Calculated properties

vdW-DF run on ruthenium cobalt nickel silicide Ru2Co2NiSi10, film, in (110) orientation,, slab thickness of about 9 Å, surface indexed in the ordered cell finished: work function = 4.8 eV
DFT-r2SCAN run on calcium gallium silicide Ca3Ga4Si2 in C2/m, (1 1 0) surface, thickness t = 7.8 Å finished: work function = 4.1 eV